Simulation summary

| compound | space group | method | result |
|---|---|---|---|
| Al2 P1 Ti6 | #189 | GGA-PBEsol | elastic stiffness c33 157.2 GPa; elastic stiffness c44 90.56 GPa; Poisson's ratio (Voigt–Reuss–Hill average) 0.287; longitudinal acoustic velocity (polycrystalline average) 7.137 km/s; vt (polycrystal) 3.902 km/s; Debye temperature ΘD from the average sound velocity 515.7 K |
| In2GaP2Sb | P3m1 | GGA-PBEsol | elastic stiffness c33 117.6 GPa; elastic stiffness c44 25.26 GPa; Poisson's ratio (Voigt–Reuss–Hill average) 0.298; hardness (Vickers, empirical estimate) 4.069 GPa; longitudinal acoustic velocity (polycrystalline average) 4.311 km/s; vt (polycrystal) 2.310 km/s |
| Ge1 Hg1 S1 | #156 | BEEF-vdW | elastic stiffness c33 10.37 GPa; elastic stiffness c44 0.50 GPa; Poisson's ratio (Voigt–Reuss–Hill average) 0.319 |
| Hf1 Se2 Te2 Zr1 | #164 | rVV10 | elastic stiffness c33 44.66 GPa; elastic stiffness c44 12.42 GPa; Poisson's ratio (Voigt–Reuss–Hill average) 0.233 |
| Ti3Ir2PtAl3 | P-62m | GGA-PBEsol | elastic stiffness c33 231.5 GPa; elastic stiffness c44 96.26 GPa; Poisson's ratio (Voigt–Reuss–Hill average) 0.304; longitudinal acoustic velocity (polycrystalline average) 5.513 km/s; vt (polycrystal) 2.928 km/s; Debye temperature ΘD from the average sound velocity 393.9 K |
| La2CaSnO6 | R-3 | r²SCAN | elastic stiffness c33 173.3 GPa; elastic stiffness c44 48.12 GPa; Poisson's ratio (Voigt–Reuss–Hill average) 0.285; longitudinal acoustic velocity (polycrystalline average) 5.532 km/s; vt (polycrystal) 3.033 km/s; Debye temperature ΘD from the average sound velocity 412.5 K |
| Co1 Ni1 Pt1 Si3 | #160 | GGA-PBEsol | elastic stiffness c33 226.8 GPa; elastic stiffness c44 59.87 GPa; Poisson's ratio (Voigt–Reuss–Hill average) 0.399; longitudinal acoustic velocity (polycrystalline average) 5.400 km/s; vt (polycrystal) 2.216 km/s; Debye temperature ΘD from the average sound velocity 314.4 K |
| Ca2IrCuC | P4/mmm | HSE06 | elastic stiffness c33 441.5 GPa; elastic stiffness c44 21.51 GPa; Poisson's ratio (Voigt–Reuss–Hill average) 0.267; longitudinal acoustic velocity (polycrystalline average) 4.857 km/s; vt (polycrystal) 2.739 km/s; Debye temperature ΘD from the average sound velocity 334.6 K |
| Ge2 Ru1 | #140 | GGA-PBEsol | elastic stiffness c33 304.2 GPa; elastic stiffness c44 79.79 GPa; max. Γ phonon freq. (computed cell) 289.9 cm-1; Poisson's ratio (Voigt–Reuss–Hill average) 0.294; longitudinal acoustic velocity (polycrystalline average) 5.619 km/s; vt (polycrystal) 3.034 km/s |
| Al1 Ir1 Mo6 | #123 | GGA-PBEsol | elastic stiffness c33 299.8 GPa; elastic stiffness c44 149.8 GPa; Poisson's ratio (Voigt–Reuss–Hill average) 0.354; longitudinal acoustic velocity (polycrystalline average) 5.878 km/s; vt (polycrystal) 2.795 km/s; Debye temperature ΘD from the average sound velocity 379.7 K |
| Ti3N | P6322 | HSE06 | elastic stiffness c33 358.5 GPa; elastic stiffness c44 79.35 GPa; Poisson's ratio (Voigt–Reuss–Hill average) 0.298; longitudinal acoustic velocity (polycrystalline average) 7.803 km/s; vt (polycrystal) 4.184 km/s; Debye temperature ΘD from the average sound velocity 583.3 K |
| Ga1 Sb1 Ti1 | #129 | GGA-PBEsol | elastic stiffness c33 149.2 GPa; elastic stiffness c44 49.59 GPa; polarization-averaged intraband plasma energy 4.288 eV; in-plane Drude plasma frequency 4.594 eV; intraband plasma energy for polarisation parallel to the c axis 3.597 eV; direction-averaged ρλ 10.90 10⁻¹⁶ Ω m² |